{"compound": "Zn2YbAs2(11-20)", "space_group": "P-3m1, trigonal", "system": "4.1 Å film", "method": "GGA-PBEsol", "electron affinity (EA) [eV]": 3.27}